Computed values

When delta-WN (#187) is calculated with LDA, the mean density of states in a window of roughly ±0.2 eV centred on E_F is 0.477 states/eV per atom, the mean magnitude of the group velocity on the Fermi surface is 7.483 10⁵ m/s, the Hill-averaged shear modulus G_H is 191.6 GPa, the Young's modulus E in the Hill approximation is 499.8 GPa, the single-crystal elastic constant C11 is 717.0 GPa and the single-crystal elastic constant C12 is 215.4 GPa. In experiments on WN (phase not stated), the Young's modulus is 390 GPa (single crystal).
When WMoAl10 (P312) is calculated with r2SCAN, the mean density of states in a window of roughly ±0.4 eV centred on E_F is 0.180 states/eV per atom.
We ran PET-MAD-S 1.6 (machine-learned potential) on KNaI2 (R-3m) (+3% biaxial strain in the (0001) plane) (remark: without LO-TO splitting) and found that its top zone-centre optical mode is 141 1/cm.
We ran PBEsol on As2 Ba1 Ni2 (#12) (under biaxial strain of +2.4% in the (001) plane) and found that its ε_⊥ (normal to the (001) plane) is -1.899 %.
When Mg4 S5 Se3 Zn4 (#160) (under biaxial strain of -1% in the (0001) plane) is calculated with PBEsol, the calculated E_gap is 1.8 eV.
We ran PBEsol on SrBiO2Cl (Cmcm) and found that its θ_D^el is 202.4 K.
When La2ScAlN4 (R3m) is calculated with PBE (remark: doubtful: it includes the strain energy of another functional's geometry), the formation energy per atom is -1.1 eV atom⁻¹.
We ran PBEsol+D3(BJ) on Ba1 F3 K1 (#221) (remark: doubtful) and found that its orientationally averaged effective hole mass (harmonic average) is 1.692 m0.
When Ba2 Hg1 O4 Zn1 (#123) is calculated with HSEsol, the calculated E_g^dir is 2.285 eV.
We ran PBE on Hf1 N5 Ti2 Zr2 (#139) (under biaxial strain of +2.4% in the (110) plane) and found that its ε_⊥ (normal to the (110) plane) is -0.951 %.
When Sc2Ge2Te5 (P-3m1) (-0.8% biaxial strain in the (10-10) plane) is calculated with LDA, the calculated E_gap is 0.4 eV.
When Cd6 S2 Se3 Te1 (#157) is calculated with PBEsol, the lowest q = 0 optical phonon frequency ν_opt (minus sign if imaginary) is 33.85 1/cm.